DFT results

tetragonal hafnium zirconium nitride (HfZr2N3) [I4/mmm, #139]
functional: DFT-PBEsol
mean density of states in a window of roughly ±0.2 eV centred on E_F: 0.307 states/eV per atom

LiLaVO4 [P4/nmm]
functional: DFT-r2SCAN
net spin moment: 0.00 μ_B/atom